DFT results

* Cl at the Σ5 (001) twist grain boundary in bcc Mo, substituting for Mo 0.2 Å from the boundary plane, one solute atom per 0.99 nm²: DFT-r2SCAN (remark: this method missed its lab check) segregation energy from substitutional solution in bulk molybdenum (negative when the solute is bound) -2.11 eV